Calculations on a (1 1 0)-oriented surface of rock-salt FLi (4.3 Å film) with SevenNet-l3i5 (machine-learned potential) yield a specific surface energy of 0.80 J/m2. Measurements on FLi (Fm-3m) find a surface energy of 0.34 J/m² (single crystal, solid-vapour).

With PET-OMAD-S (machine-learned potential), we obtain for a (1 1 0)-oriented surface of CdO (F-43m, #216) (10.8 Å film) a specific surface energy of 0.83 J/m2. When CdO (Fm-3m) is measured, the mean surface energy is 0.5 J/m² (rough surface enthalpy from heat of dissolution of powder, heat of solution calorimetry).